Relaxed structures from a DFT study of these cases:
- a 2-atom Fe cluster on bare MgO(100)
- a single Fe adatom on bare MgO(100)
- a 3-atom Fe cluster on bare MgO(100)
- a 4-atom Fe cluster on bare MgO(100)
- a 5-atom Fe cluster on bare MgO(100)
- a 6-atom Fe cluster on bare MgO(100)

They can include metastable forms and reference structures, such as a clean host or a free molecule. Learned potentials proposed many of the starting structures, and made any amorphous part.

A slab (Fe4Mg48O48, net moment 14 μB), relaxed in rev-vdW-DF2 with the first 32 atoms held:
100
Lattice="11.8655 0 0 0 11.8655 0 0 0 22.7" pbc="T T F"
O 1.465 1.476 2
O 4.431 1.476 2
O 7.398 1.476 2
O 10.364 1.476 2
Mg 2.948 2.96 2.04
Mg 5.915 2.96 2.04
Mg 8.881 2.96 2.04
Mg 11.847 2.96 2.04
O 1.465 4.443 2
O 4.431 4.443 2
O 7.398 4.443 2
O 10.364 4.443 2
Mg 2.948 5.926 2.04
Mg 5.915 5.926 2.04
Mg 8.881 5.926 2.04
Mg 11.847 5.926 2.04
O 1.465 7.409 2
O 4.431 7.409 2
O 7.398 7.409 2
O 10.364 7.409 2
Mg 2.948 8.892 2.04
Mg 5.915 8.892 2.04
Mg 8.881 8.892 2.04
Mg 11.847 8.892 2.04
O 1.465 10.376 2
O 4.431 10.376 2
O 7.398 10.376 2
O 10.364 10.376 2
Mg 2.948 11.859 2.04
Mg 5.915 11.859 2.04
Mg 8.881 11.859 2.04
Mg 11.847 11.859 2.04
Mg 7.398 1.477 4.149
Mg 10.358 1.482 4.143
O 2.948 2.96 4.148
O 5.917 2.958 4.145
O 8.881 2.96 4.144
O 11.845 2.961 4.145
Mg 7.404 4.437 4.143
Mg 10.364 4.442 4.149
O 5.917 5.924 4.149
O 8.883 5.924 4.145
Mg 1.455 7.399 4.146
Mg 4.446 7.395 4.135
O 8.881 8.892 4.148
Mg 1.45 10.39 4.135
Mg 4.441 10.385 4.146
O 8.879 11.861 4.145
O 11.845 11.861 4.149
Mg 1.466 1.48 4.155
Mg 4.431 1.477 4.155
Mg 1.465 4.442 4.155
Mg 4.43 4.439 4.156
O 2.951 5.936 4.167
O 11.85 5.929 4.155
Mg 7.402 7.41 4.156
Mg 10.364 7.409 4.155
O 2.948 8.892 4.157
O 5.904 8.889 4.167
O 11.858 8.895 4.167
Mg 7.398 10.375 4.155
Mg 10.36 10.374 4.156
O 2.945 11.848 4.167
O 5.911 11.856 4.155
Mg 2.948 8.892 6.177
Mg 5.933 0.011 6.282
Mg 11.804 0.037 6.256
Mg 2.963 0.052 6.334
O 1.456 1.489 6.284
O 4.441 1.484 6.288
O 7.4 1.479 6.293
O 10.354 1.487 6.287
Mg 2.948 2.96 6.271
Mg 5.918 2.954 6.266
Mg 8.881 2.959 6.264
Mg 11.844 2.965 6.266
O 1.455 4.436 6.288
O 4.441 4.43 6.284
O 7.408 4.433 6.287
O 10.361 4.44 6.293
Mg 2.934 5.867 6.334
Mg 5.958 5.883 6.257
Mg 8.886 5.923 6.267
Mg 11.829 5.908 6.282
O 1.466 7.41 6.315
O 4.471 7.37 6.316
O 7.41 7.4 6.284
O 10.357 7.399 6.288
Mg 5.973 8.907 6.334
Mg 8.881 8.892 6.271
Mg 11.789 8.878 6.334
O 1.425 10.415 6.316
O 4.431 10.375 6.315
O 7.405 10.385 6.288
O 10.352 10.385 6.284
Mg 8.876 11.862 6.266
Fe 4.259 7.582 8.347
Fe 1.638 10.203 8.346
Fe 2.018 7.962 8.521
Fe 3.879 9.823 8.521

A slab (Fe4Mg48O48, net moment 12 μB), relaxed in PBEsol with the first 32 atoms held:
100
Lattice="11.8655 0 0 0 11.8655 0 0 0 22.7" pbc="T T F"
O 1.465 1.476 2
O 4.431 1.476 2
O 7.398 1.476 2
O 10.364 1.476 2
Mg 2.948 2.96 2.04
Mg 5.915 2.96 2.04
Mg 8.881 2.96 2.04
Mg 11.847 2.96 2.04
O 1.465 4.443 2
O 4.431 4.443 2
O 7.398 4.443 2
O 10.364 4.443 2
Mg 2.948 5.926 2.04
Mg 5.915 5.926 2.04
Mg 8.881 5.926 2.04
Mg 11.847 5.926 2.04
O 1.465 7.409 2
O 4.431 7.409 2
O 7.398 7.409 2
O 10.364 7.409 2
Mg 2.948 8.892 2.04
Mg 5.915 8.892 2.04
Mg 8.881 8.892 2.04
Mg 11.847 8.892 2.04
O 1.465 10.376 2
O 4.431 10.376 2
O 7.398 10.376 2
O 10.364 10.376 2
Mg 2.948 11.859 2.04
Mg 5.915 11.859 2.04
Mg 8.881 11.859 2.04
Mg 11.847 11.859 2.04
Mg 1.462 1.481 4.13
Mg 4.429 1.482 4.136
Mg 7.4 1.482 4.136
Mg 10.367 1.481 4.13
O 2.941 2.963 4.123
O 5.915 2.963 4.123
O 8.888 2.963 4.123
O 11.847 2.961 4.128
Mg 1.463 4.442 4.128
Mg 4.429 4.442 4.128
Mg 7.4 4.442 4.128
Mg 10.366 4.442 4.128
O 2.942 5.924 4.125
O 5.915 5.926 4.124
O 8.887 5.924 4.125
O 11.847 5.924 4.127
Mg 1.461 7.404 4.129
Mg 4.426 7.402 4.135
Mg 7.403 7.402 4.135
Mg 10.368 7.404 4.129
O 2.954 8.897 4.143
O 8.876 8.897 4.143
O 11.847 8.89 4.129
Mg 1.465 10.377 4.138
Mg 4.432 10.378 4.14
Mg 7.397 10.378 4.141
Mg 10.364 10.377 4.138
O 2.953 11.853 4.145
O 8.876 11.853 4.145
O 11.847 11.861 4.129
O 5.915 8.907 4.178
O 5.915 11.842 4.183
O 4.406 1.516 6.224
O 7.423 1.516 6.224
Mg 2.944 2.974 6.222
Mg 5.914 2.985 6.231
Mg 8.885 2.974 6.222
Mg 11.847 2.964 6.226
Mg 2.945 5.912 6.224
Mg 5.915 5.898 6.226
Mg 8.884 5.912 6.224
Mg 11.847 5.921 6.225
O 4.412 7.376 6.238
O 7.418 7.377 6.237
Mg 2.894 8.845 6.242
Mg 8.935 8.844 6.241
Mg 11.847 8.893 6.227
Mg 11.847 11.858 6.227
Mg 2.9 0.042 6.25
Mg 8.929 0.042 6.25
Mg 5.915 0.145 6.331
O 1.452 1.488 6.262
O 10.377 1.488 6.262
O 1.463 4.443 6.263
O 4.43 4.444 6.258
O 7.399 4.444 6.258
O 10.366 4.443 6.263
O 1.452 7.397 6.261
O 10.377 7.397 6.261
Mg 5.915 8.749 6.291
O 1.455 10.375 6.26
O 4.351 10.366 6.342
O 7.478 10.366 6.342
O 10.374 10.375 6.261
Fe 4.787 10.35 8.195
Fe 7.042 10.349 8.196
Fe 5.916 0.109 9.333
Fe 5.914 9.778 10.035

A slab (Fe4Mg48O48, net moment 12 μB), relaxed in rev-vdW-DF2 with the first 32 atoms held:
100
Lattice="11.8655 0 0 0 11.8655 0 0 0 22.7" pbc="T T F"
O 1.465 1.476 2
O 4.431 1.476 2
O 7.398 1.476 2
O 10.364 1.476 2
Mg 2.948 2.96 2.04
Mg 5.915 2.96 2.04
Mg 8.881 2.96 2.04
Mg 11.847 2.96 2.04
O 1.465 4.443 2
O 4.431 4.443 2
O 7.398 4.443 2
O 10.364 4.443 2
Mg 2.948 5.926 2.04
Mg 5.915 5.926 2.04
Mg 8.881 5.926 2.04
Mg 11.847 5.926 2.04
O 1.465 7.409 2
O 4.431 7.409 2
O 7.398 7.409 2
O 10.364 7.409 2
Mg 2.948 8.892 2.04
Mg 5.915 8.892 2.04
Mg 8.881 8.892 2.04
Mg 11.847 8.892 2.04
O 1.465 10.376 2
O 4.431 10.376 2
O 7.398 10.376 2
O 10.364 10.376 2
Mg 2.948 11.859 2.04
Mg 5.915 11.859 2.04
Mg 8.881 11.859 2.04
Mg 11.847 11.859 2.04
Mg 1.462 1.481 4.146
Mg 10.367 1.481 4.146
O 2.942 2.963 4.14
O 5.915 2.962 4.14
O 8.887 2.963 4.14
O 11.847 2.961 4.145
Mg 1.463 4.442 4.145
Mg 4.429 4.442 4.144
Mg 7.4 4.442 4.144
Mg 10.366 4.442 4.145
O 2.943 5.924 4.142
O 5.915 5.926 4.141
O 8.886 5.924 4.142
O 11.847 5.924 4.144
Mg 1.461 7.404 4.145
Mg 10.368 7.404 4.146
O 11.847 8.89 4.146
O 11.847 11.861 4.146
Mg 4.43 1.481 4.154
Mg 7.399 1.481 4.154
Mg 4.427 7.402 4.151
Mg 7.402 7.402 4.151
O 2.954 8.898 4.16
O 5.915 8.908 4.193
O 8.875 8.898 4.16
Mg 1.464 10.377 4.154
Mg 4.433 10.379 4.155
Mg 7.396 10.379 4.154
Mg 10.365 10.377 4.154
O 5.915 11.841 4.197
O 2.954 11.852 4.162
O 8.876 11.852 4.162
Mg 2.903 0.04 6.283
Mg 8.926 0.04 6.282
O 1.453 1.487 6.291
O 4.409 1.51 6.253
O 7.42 1.51 6.253
O 10.376 1.487 6.291
Mg 2.945 2.972 6.26
Mg 5.914 2.982 6.266
Mg 8.884 2.972 6.26
Mg 11.847 2.964 6.263
O 1.464 4.443 6.292
O 4.43 4.444 6.288
O 7.399 4.444 6.288
O 10.366 4.443 6.292
Mg 2.945 5.913 6.262
Mg 5.915 5.9 6.264
Mg 8.884 5.913 6.262
Mg 11.847 5.921 6.263
O 1.453 7.398 6.29
O 4.413 7.381 6.265
O 7.416 7.381 6.265
O 10.376 7.398 6.29
Mg 2.897 8.847 6.274
Mg 5.915 8.761 6.32
Mg 8.932 8.847 6.274
Mg 11.847 8.893 6.265
O 1.457 10.375 6.289
O 10.372 10.375 6.289
Mg 11.847 11.859 6.265
Mg 5.914 0.132 6.365
O 4.362 10.367 6.383
O 7.467 10.367 6.384
Fe 4.777 10.345 8.273
Fe 7.049 10.348 8.273
Fe 5.911 0.103 9.444
Fe 5.913 9.725 10.117

A slab (Fe5Mg48O48, net moment 18 μB), relaxed in r2SCAN+rVV10 with the first 32 atoms held:
101
Lattice="11.8655 0 0 0 11.8655 0 0 0 22.7" pbc="T T F"
O 1.465 1.476 2
O 4.431 1.476 2
O 7.398 1.476 2
O 10.364 1.476 2
Mg 2.948 2.96 2.04
Mg 5.915 2.96 2.04
Mg 8.881 2.96 2.04
Mg 11.847 2.96 2.04
O 1.465 4.443 2
O 4.431 4.443 2
O 7.398 4.443 2
O 10.364 4.443 2
Mg 2.948 5.926 2.04
Mg 5.915 5.926 2.04
Mg 8.881 5.926 2.04
Mg 11.847 5.926 2.04
O 1.465 7.409 2
O 4.431 7.409 2
O 7.398 7.409 2
O 10.364 7.409 2
Mg 2.948 8.892 2.04
Mg 5.915 8.892 2.04
Mg 8.881 8.892 2.04
Mg 11.847 8.892 2.04
O 1.465 10.376 2
O 4.431 10.376 2
O 7.398 10.376 2
O 10.364 10.376 2
Mg 2.948 11.859 2.04
Mg 5.915 11.859 2.04
Mg 8.881 11.859 2.04
Mg 11.847 11.859 2.04
O 11.839 -0.001 4.11
Mg 1.459 1.485 4.113
Mg 4.428 1.482 4.117
Mg 7.397 1.476 4.124
Mg 10.364 1.482 4.114
O 2.945 2.963 4.111
O 5.917 2.956 4.112
O 8.884 2.956 4.112
O 11.845 2.963 4.112
Mg 1.463 4.443 4.122
Mg 4.434 4.438 4.12
Mg 7.405 4.434 4.111
Mg 10.366 4.441 4.117
O 2.942 5.936 4.141
O 5.914 5.922 4.114
O 8.892 5.919 4.107
O 11.857 5.935 4.131
Mg 1.464 7.406 4.12
Mg 4.431 7.397 4.117
Mg 7.411 7.399 4.114
Mg 10.367 7.407 4.124
O 2.95 8.886 4.143
O 5.915 8.897 4.148
O 8.875 8.902 4.132
O 11.853 8.887 4.126
Mg 1.453 10.388 4.113
Mg 4.436 10.383 4.123
Mg 7.399 10.379 4.118
Mg 10.357 10.378 4.123
O 5.918 11.848 4.141
O 2.948 11.859 4.117
O 8.871 11.853 4.129
Mg 2.907 0.04 6.207
Mg 8.917 0.033 6.219
Mg 11.84 0.007 6.202
O 1.453 1.489 6.225
O 4.411 1.495 6.214
O 7.402 1.484 6.22
O 10.369 1.486 6.227
Mg 2.945 2.957 6.205
Mg 5.917 2.961 6.206
Mg 8.882 2.963 6.204
Mg 11.845 2.961 6.204
O 1.456 4.434 6.218
O 4.448 4.424 6.218
O 7.412 4.427 6.221
O 10.362 4.438 6.23
Mg 5.969 5.869 6.206
Mg 8.89 5.913 6.203
Mg 11.82 5.901 6.23
O 4.457 7.351 6.223
O 7.429 7.374 6.174
O 10.376 7.402 6.228
Mg 5.972 8.809 6.231
Mg 11.808 8.931 6.215
Mg 2.902 8.975 6.21
O 1.437 10.405 6.199
O 4.408 10.406 6.238
O 10.355 10.384 6.225
Mg 5.879 0.075 6.258
Mg 2.956 5.841 6.256
O 1.44 7.432 6.337
Mg 8.919 8.848 6.251
O 7.416 10.386 6.322
Fe 4.279 7.646 8.203
Fe 4.674 10.02 8.322
Fe 7.088 10.36 8.301
Fe 1.993 7.517 8.376
Fe 6.141 8.579 9.392

A slab (Fe5Mg48O48, net moment 16 μB), relaxed in r2SCAN+rVV10 with the first 32 atoms held:
101
Lattice="11.8655 0 0 0 11.8655 0 0 0 22.7" pbc="T T F"
O 1.465 1.476 2
O 4.431 1.476 2
O 7.398 1.476 2
O 10.364 1.476 2
Mg 2.948 2.96 2.04
Mg 5.915 2.96 2.04
Mg 8.881 2.96 2.04
Mg 11.847 2.96 2.04
O 1.465 4.443 2
O 4.431 4.443 2
O 7.398 4.443 2
O 10.364 4.443 2
Mg 2.948 5.926 2.04
Mg 5.915 5.926 2.04
Mg 8.881 5.926 2.04
Mg 11.847 5.926 2.04
O 1.465 7.409 2
O 4.431 7.409 2
O 7.398 7.409 2
O 10.364 7.409 2
Mg 2.948 8.892 2.04
Mg 5.915 8.892 2.04
Mg 8.881 8.892 2.04
Mg 11.847 8.892 2.04
O 1.465 10.376 2
O 4.431 10.376 2
O 7.398 10.376 2
O 10.364 10.376 2
Mg 2.948 11.859 2.04
Mg 5.915 11.859 2.04
Mg 8.881 11.859 2.04
Mg 11.847 11.859 2.04
Mg 1.465 1.478 4.123
Mg 4.433 1.483 4.121
Mg 7.404 1.482 4.113
Mg 10.362 1.479 4.116
O 2.948 2.96 4.115
O 5.918 2.962 4.113
O 8.881 2.96 4.112
O 11.844 2.958 4.113
Mg 1.463 4.437 4.122
Mg 4.431 4.441 4.123
Mg 7.4 4.44 4.116
Mg 10.358 4.437 4.113
O 2.946 5.937 4.139
O 5.912 5.929 4.122
O 8.879 5.923 4.113
O 11.844 5.923 4.117
Mg 1.449 7.393 4.117
Mg 4.442 7.398 4.116
Mg 7.4 7.409 4.123
Mg 10.358 7.407 4.122
O 2.948 8.892 4.138
O 5.904 8.895 4.139
O 8.881 8.892 4.115
O 11.858 8.89 4.139
Mg 1.454 10.387 4.116
Mg 4.448 10.392 4.117
Mg 7.404 10.377 4.122
Mg 10.362 10.376 4.123
O 2.951 11.848 4.139
O 5.918 11.862 4.117
O 8.883 11.862 4.113
O 11.85 11.856 4.122
Mg 2.949 8.893 6.141
Mg 5.959 0.037 6.198
Mg 11.816 0.024 6.211
O 1.456 1.486 6.223
O 4.444 1.495 6.223
O 7.408 1.486 6.228
O 10.359 1.481 6.23
Mg 2.948 2.96 6.21
Mg 5.918 2.964 6.204
Mg 8.881 2.959 6.202
Mg 11.844 2.955 6.204
O 1.452 4.424 6.223
O 4.44 4.434 6.223
O 7.402 4.438 6.23
O 10.354 4.433 6.228
Mg 5.946 5.895 6.211
Mg 8.876 5.923 6.205
Mg 11.803 5.882 6.198
O 7.407 7.401 6.223
O 10.345 7.396 6.223
Mg 8.881 8.892 6.21
O 7.417 10.388 6.223
O 10.355 10.384 6.223
Mg 8.885 11.862 6.205
Mg 2.953 0.069 6.264
Mg 2.943 5.85 6.264
O 1.413 7.358 6.262
O 4.451 7.389 6.257
Mg 5.99 8.898 6.264
Mg 11.772 8.887 6.264
O 1.445 10.395 6.257
O 4.483 10.427 6.262
Fe 1.704 7.648 8.319
Fe 4.05 7.79 8.262
Fe 1.846 9.995 8.263
Fe 4.191 10.136 8.32
Fe 2.947 8.891 9.922

A slab (Fe5Mg48O48, net moment 16 μB), relaxed in PBEsol with the first 32 atoms held:
101
Lattice="11.8655 0 0 0 11.8655 0 0 0 22.7" pbc="T T F"
O 1.465 1.476 2
O 4.431 1.476 2
O 7.398 1.476 2
O 10.364 1.476 2
Mg 2.948 2.96 2.04
Mg 5.915 2.96 2.04
Mg 8.881 2.96 2.04
Mg 11.847 2.96 2.04
O 1.465 4.443 2
O 4.431 4.443 2
O 7.398 4.443 2
O 10.364 4.443 2
Mg 2.948 5.926 2.04
Mg 5.915 5.926 2.04
Mg 8.881 5.926 2.04
Mg 11.847 5.926 2.04
O 1.465 7.409 2
O 4.431 7.409 2
O 7.398 7.409 2
O 10.364 7.409 2
Mg 2.948 8.892 2.04
Mg 5.915 8.892 2.04
Mg 8.881 8.892 2.04
Mg 11.847 8.892 2.04
O 1.465 10.376 2
O 4.431 10.376 2
O 7.398 10.376 2
O 10.364 10.376 2
Mg 2.948 11.859 2.04
Mg 5.915 11.859 2.04
Mg 8.881 11.859 2.04
Mg 11.847 11.859 2.04
O 11.833 0.002 4.12
Mg 1.458 1.488 4.125
Mg 4.429 1.481 4.136
Mg 7.394 1.474 4.143
Mg 10.359 1.481 4.13
O 2.943 2.966 4.125
O 5.916 2.954 4.125
O 8.884 2.955 4.125
O 11.844 2.966 4.126
Mg 1.466 4.445 4.141
Mg 4.433 4.441 4.138
Mg 7.404 4.433 4.125
Mg 10.367 4.44 4.131
O 5.918 5.918 4.122
O 8.899 5.916 4.117
Mg 1.465 7.405 4.118
Mg 4.435 7.393 4.125
Mg 7.414 7.394 4.125
Mg 10.368 7.408 4.143
O 8.877 8.904 4.146
O 11.857 8.882 4.148
Mg 1.449 10.394 4.124
Mg 4.439 10.387 4.133
Mg 7.396 10.379 4.132
Mg 10.356 10.378 4.143
O 8.867 11.849 4.149
O 2.947 11.861 4.128
O 2.936 5.939 4.159
O 11.863 5.939 4.153
O 2.945 8.885 4.151
O 5.918 8.901 4.164
O 5.918 11.844 4.165
Mg 11.834 0.012 6.223
Mg 2.895 0.052 6.233
O 4.405 1.5 6.245
Mg 2.945 2.961 6.23
Mg 5.916 2.962 6.231
Mg 8.881 2.96 6.229
Mg 11.843 2.961 6.228
O 4.448 4.422 6.249
O 7.416 4.423 6.248
Mg 5.975 5.868 6.242
Mg 8.893 5.908 6.223
O 4.466 7.346 6.204
O 7.448 7.362 6.183
Mg 2.901 8.988 6.205
O 1.427 10.418 6.204
Mg 8.902 0.028 6.258
Mg 5.876 0.08 6.326
O 1.446 1.496 6.252
O 7.402 1.487 6.253
O 10.364 1.485 6.261
O 1.455 4.438 6.258
O 10.364 4.437 6.264
Mg 2.962 5.846 6.313
Mg 11.823 5.9 6.263
O 10.383 7.402 6.269
Mg 5.992 8.783 6.268
Mg 8.915 8.845 6.274
Mg 11.812 8.939 6.264
O 4.381 10.416 6.262
O 10.35 10.385 6.266
O 7.428 10.373 6.404
O 1.444 7.429 6.455
Fe 4.301 7.642 8.149
Fe 4.569 10.012 8.229
Fe 6.864 10.292 8.32
Fe 2.126 7.713 8.35
Fe 5.896 8.704 9.505

A slab (Fe5Mg48O48, net moment 16 μB), relaxed in rev-vdW-DF2 with the first 32 atoms held:
101
Lattice="11.8655 0 0 0 11.8655 0 0 0 22.7" pbc="T T F"
O 1.465 1.476 2
O 4.431 1.476 2
O 7.398 1.476 2
O 10.364 1.476 2
Mg 2.948 2.96 2.04
Mg 5.915 2.96 2.04
Mg 8.881 2.96 2.04
Mg 11.847 2.96 2.04
O 1.465 4.443 2
O 4.431 4.443 2
O 7.398 4.443 2
O 10.364 4.443 2
Mg 2.948 5.926 2.04
Mg 5.915 5.926 2.04
Mg 8.881 5.926 2.04
Mg 11.847 5.926 2.04
O 1.465 7.409 2
O 4.431 7.409 2
O 7.398 7.409 2
O 10.364 7.409 2
Mg 2.948 8.892 2.04
Mg 5.915 8.892 2.04
Mg 8.881 8.892 2.04
Mg 11.847 8.892 2.04
O 1.465 10.376 2
O 4.431 10.376 2
O 7.398 10.376 2
O 10.364 10.376 2
Mg 2.948 11.859 2.04
Mg 5.915 11.859 2.04
Mg 8.881 11.859 2.04
Mg 11.847 11.859 2.04
O 11.835 0.001 4.137
Mg 1.459 1.486 4.142
Mg 10.36 1.481 4.146
O 2.944 2.965 4.142
O 5.915 2.955 4.142
O 8.884 2.955 4.143
O 11.844 2.965 4.143
Mg 7.404 4.434 4.141
Mg 10.367 4.44 4.148
O 5.916 5.92 4.139
O 8.897 5.918 4.135
Mg 1.464 7.405 4.133
Mg 4.435 7.394 4.143
Mg 7.412 7.396 4.143
Mg 1.45 10.391 4.141
Mg 4.438 10.385 4.149
Mg 7.397 10.379 4.144
O 2.949 11.859 4.145
Mg 4.43 1.481 4.152
Mg 7.394 1.475 4.159
Mg 1.465 4.444 4.157
Mg 4.432 4.44 4.154
O 2.937 5.939 4.173
O 11.861 5.939 4.169
Mg 10.368 7.408 4.158
O 2.946 8.884 4.168
O 5.917 8.902 4.178
O 8.877 8.904 4.162
O 11.856 8.882 4.163
Mg 10.358 10.378 4.158
O 5.918 11.844 4.18
O 8.868 11.849 4.165
O 4.46 7.355 6.243
O 7.439 7.372 6.217
Mg 2.906 8.972 6.239
O 1.434 10.411 6.234
Mg 2.9 0.044 6.268
Mg 8.902 0.026 6.29
Mg 11.837 0.009 6.261
O 1.449 1.493 6.282
O 4.408 1.495 6.274
O 7.402 1.485 6.281
O 10.365 1.484 6.29
Mg 2.945 2.96 6.268
Mg 5.916 2.962 6.269
Mg 8.881 2.961 6.266
Mg 11.844 2.961 6.266
O 1.455 4.439 6.286
O 4.445 4.427 6.278
O 7.413 4.426 6.278
O 10.364 4.438 6.293
Mg 2.955 5.854 6.339
Mg 5.971 5.873 6.272
Mg 8.891 5.912 6.261
Mg 11.825 5.903 6.298
O 10.381 7.403 6.297
Mg 5.981 8.802 6.295
Mg 8.914 8.849 6.304
Mg 11.817 8.934 6.297
O 4.392 10.404 6.301
O 10.351 10.384 6.294
Mg 5.881 0.072 6.352
O 7.421 10.375 6.439
O 1.451 7.427 6.478
Fe 4.312 7.619 8.229
Fe 4.56 9.997 8.327
Fe 6.87 10.296 8.403
Fe 2.121 7.738 8.452
Fe 5.916 8.684 9.611

A slab (Fe5Mg48O48, net moment 16 μB), relaxed in PBEsol with the first 32 atoms held:
101
Lattice="11.8655 0 0 0 11.8655 0 0 0 22.7" pbc="T T F"
O 1.465 1.476 2
O 4.431 1.476 2
O 7.398 1.476 2
O 10.364 1.476 2
Mg 2.948 2.96 2.04
Mg 5.915 2.96 2.04
Mg 8.881 2.96 2.04
Mg 11.847 2.96 2.04
O 1.465 4.443 2
O 4.431 4.443 2
O 7.398 4.443 2
O 10.364 4.443 2
Mg 2.948 5.926 2.04
Mg 5.915 5.926 2.04
Mg 8.881 5.926 2.04
Mg 11.847 5.926 2.04
O 1.465 7.409 2
O 4.431 7.409 2
O 7.398 7.409 2
O 10.364 7.409 2
Mg 2.948 8.892 2.04
Mg 5.915 8.892 2.04
Mg 8.881 8.892 2.04
Mg 11.847 8.892 2.04
O 1.465 10.376 2
O 4.431 10.376 2
O 7.398 10.376 2
O 10.364 10.376 2
Mg 2.948 11.859 2.04
Mg 5.915 11.859 2.04
Mg 8.881 11.859 2.04
Mg 11.847 11.859 2.04
Mg 1.465 1.478 4.138
Mg 4.433 1.482 4.137
Mg 7.404 1.482 4.128
Mg 10.362 1.478 4.13
O 2.948 2.96 4.128
O 5.918 2.962 4.126
O 8.881 2.96 4.126
O 11.844 2.958 4.126
Mg 1.463 4.437 4.138
Mg 4.431 4.441 4.138
Mg 7.4 4.441 4.13
Mg 10.358 4.437 4.128
O 5.912 5.929 4.137
O 8.879 5.923 4.126
O 11.844 5.923 4.133
Mg 1.448 7.392 4.128
Mg 4.443 7.397 4.126
Mg 7.399 7.409 4.139
Mg 10.359 7.407 4.138
O 2.948 8.892 4.145
O 8.881 8.892 4.128
Mg 1.453 10.387 4.126
Mg 4.448 10.393 4.128
Mg 7.403 10.377 4.138
Mg 10.363 10.375 4.139
O 5.918 11.862 4.133
O 8.883 11.862 4.126
O 11.85 11.856 4.137
O 2.945 5.938 4.155
O 5.903 8.895 4.155
O 11.859 8.889 4.155
O 2.951 11.847 4.155
Mg 2.949 8.893 6.149
Mg 5.959 0.038 6.232
Mg 11.817 0.023 6.241
Mg 2.948 2.96 6.235
Mg 5.918 2.964 6.229
Mg 8.881 2.959 6.227
Mg 11.844 2.955 6.229
Mg 5.945 5.896 6.241
Mg 8.876 5.922 6.23
Mg 11.803 5.881 6.232
Mg 8.881 8.892 6.235
Mg 8.886 11.863 6.229
Mg 2.953 0.07 6.299
O 1.455 1.486 6.253
O 4.445 1.497 6.252
O 7.409 1.488 6.258
O 10.359 1.481 6.26
O 1.451 4.422 6.252
O 4.441 4.433 6.253
O 7.403 4.438 6.26
O 10.353 4.431 6.258
Mg 2.943 5.849 6.3
O 1.414 7.358 6.292
O 4.449 7.391 6.279
O 7.407 7.4 6.253
O 10.343 7.396 6.252
Mg 5.991 8.898 6.299
Mg 11.771 8.887 6.3
O 1.447 10.393 6.279
O 4.482 10.426 6.292
O 7.418 10.389 6.252
O 10.354 10.385 6.253
Fe 1.703 7.647 8.315
Fe 4.029 7.811 8.254
Fe 1.868 9.973 8.254
Fe 4.193 10.137 8.315
Fe 2.948 8.892 9.898

A slab (Fe5Mg48O48, net moment 16 μB), relaxed in rev-vdW-DF2 with the first 32 atoms held:
101
Lattice="11.8655 0 0 0 11.8655 0 0 0 22.7" pbc="T T F"
O 1.465 1.476 2
O 4.431 1.476 2
O 7.398 1.476 2
O 10.364 1.476 2
Mg 2.948 2.96 2.04
Mg 5.915 2.96 2.04
Mg 8.881 2.96 2.04
Mg 11.847 2.96 2.04
O 1.465 4.443 2
O 4.431 4.443 2
O 7.398 4.443 2
O 10.364 4.443 2
Mg 2.948 5.926 2.04
Mg 5.915 5.926 2.04
Mg 8.881 5.926 2.04
Mg 11.847 5.926 2.04
O 1.465 7.409 2
O 4.431 7.409 2
O 7.398 7.409 2
O 10.364 7.409 2
Mg 2.948 8.892 2.04
Mg 5.915 8.892 2.04
Mg 8.881 8.892 2.04
Mg 11.847 8.892 2.04
O 1.465 10.376 2
O 4.431 10.376 2
O 7.398 10.376 2
O 10.364 10.376 2
Mg 2.948 11.859 2.04
Mg 5.915 11.859 2.04
Mg 8.881 11.859 2.04
Mg 11.847 11.859 2.04
Mg 7.403 1.482 4.144
Mg 10.362 1.478 4.146
O 2.948 2.96 4.144
O 5.918 2.962 4.143
O 8.881 2.96 4.143
O 11.844 2.958 4.143
Mg 7.4 4.441 4.146
Mg 10.359 4.437 4.144
O 8.879 5.923 4.143
O 11.845 5.924 4.15
Mg 1.45 7.394 4.146
Mg 4.442 7.399 4.144
O 8.881 8.892 4.144
Mg 1.454 10.386 4.144
Mg 4.447 10.391 4.145
O 5.917 11.861 4.15
O 8.883 11.862 4.143
Mg 1.465 1.478 4.154
Mg 4.433 1.482 4.152
Mg 1.463 4.437 4.153
Mg 4.431 4.441 4.154
O 2.946 5.937 4.17
O 5.912 5.929 4.153
Mg 7.399 7.409 4.154
Mg 10.359 7.407 4.153
O 2.948 8.892 4.169
O 5.904 8.895 4.17
O 11.858 8.89 4.17
Mg 7.403 10.377 4.153
Mg 10.363 10.375 4.154
O 2.951 11.848 4.17
O 11.85 11.856 4.153
Mg 2.949 8.893 6.195
Mg 5.957 0.035 6.264
Mg 11.818 0.022 6.275
Mg 2.954 0.067 6.329
O 1.457 1.484 6.283
O 4.444 1.495 6.281
O 7.408 1.486 6.287
O 10.36 1.481 6.29
Mg 2.948 2.959 6.271
Mg 5.917 2.964 6.266
Mg 8.881 2.959 6.264
Mg 11.844 2.955 6.266
O 1.453 4.425 6.281
O 4.44 4.435 6.283
O 7.402 4.438 6.29
O 10.354 4.433 6.287
Mg 2.943 5.853 6.33
Mg 5.944 5.897 6.275
Mg 8.877 5.923 6.267
Mg 11.805 5.884 6.264
O 1.421 7.365 6.325
O 4.446 7.394 6.314
O 7.406 7.401 6.283
O 10.346 7.397 6.281
Mg 5.988 8.898 6.329
Mg 8.881 8.892 6.271
Mg 11.774 8.887 6.33
O 1.45 10.39 6.314
O 4.476 10.42 6.325
O 7.416 10.388 6.281
O 10.356 10.384 6.283
Mg 8.885 11.862 6.267
Fe 4.037 7.803 8.336
Fe 1.859 9.982 8.337
Fe 1.692 7.636 8.401
Fe 4.204 10.149 8.402
Fe 2.948 8.892 10.003
